Simulation summary

B2 TiRh | r2SCAN | abs. cross section per particle volume (small sphere in water, 400–700 nm): 9.7 μm²/μm³ | abs. cross section per particle volume (small sphere in water, 700–1350 nm): 9.4 μm²/μm³
CsPd<sub>2</sub>Bi (space group Pmmn, No. 59) | r²SCAN+rVV10 | abs. cross section per particle volume (small sphere in water, 400–700 nm): 24 μm²/μm³ | abs. cross section per particle volume (small sphere in water, 700–1350 nm): 8.9 μm²/μm³
LaMgPd2 (space group Pmmn) | r2SCAN | abs. cross section per particle volume (small sphere in water, 400–700 nm): 23 μm²/μm³ | abs. cross section per particle volume (small sphere in water, 700–1350 nm): 4.9 μm²/μm³
InSn2Te4 (space group I-42d) | r²SCAN+rVV10 | abs. cross section per particle volume (small sphere in water, 400–700 nm): 10 μm²/μm³ | abs. cross section per particle volume (small sphere in water, 700–1350 nm): 2.9 μm²/μm³
ordered Zr<sub>0.5</sub>Ti<sub>0.5</sub>In (space group P4/mmm, No. 123) | r2SCAN | abs. cross section per particle volume (small sphere in water, 400–700 nm): 14 μm²/μm³ | abs. cross section per particle volume (small sphere in water, 700–1350 nm): 5.8 μm²/μm³
Ta5Al3 (space group C2/m) | r2SCAN | abs. cross section per particle volume (small sphere in water, 400–700 nm): 12 μm²/μm³ | abs. cross section per particle volume (small sphere in water, 700–1350 nm): 4.9 μm²/μm³
CaRh4In6 (space group I-42m) | r2SCAN | abs. cross section per particle volume (small sphere in water, 400–700 nm): 22 μm²/μm³ | abs. cross section per particle volume (small sphere in water, 700–1350 nm): 5.9 μm²/μm³
MnPd4Ag3 (space group I4/mmm) | r2SCAN | abs. cross section per particle volume (small sphere in water, 400–700 nm): 18 μm²/μm³ | abs. cross section per particle volume (small sphere in water, 700–1350 nm): 6.2 μm²/μm³
Ca<sub>2</sub>Mn<sub>2</sub>N<sub>3</sub> (space group C2/m, No. 12) | r2SCAN | abs. cross section per particle volume (small sphere in water, 400–700 nm): 17 μm²/μm³ | abs. cross section per particle volume (small sphere in water, 700–1350 nm): 7.0 μm²/μm³
CaPd<sub>2</sub>Ga<sub>2</sub> (space group P4/nmm, No. 129) | r2SCAN | abs. cross section per particle volume (small sphere in water, 400–700 nm): 32 μm²/μm³ | abs. cross section per particle volume (small sphere in water, 700–1350 nm): 3.7 μm²/μm³
GeNb4Se8 (space group P63/mmc) | r2SCAN | abs. cross section per particle volume (small sphere in water, 400–700 nm): 6.8 μm²/μm³ | abs. cross section per particle volume (small sphere in water, 700–1350 nm): 1.3 μm²/μm³
Mg<sub>4</sub>RhPtGe<sub>2</sub> (space group P-6m2, No. 187) | r2SCAN | abs. cross section per particle volume (small sphere in water, 400–700 nm): 17 μm²/μm³ | abs. cross section per particle volume (small sphere in water, 700–1350 nm): 5.1 μm²/μm³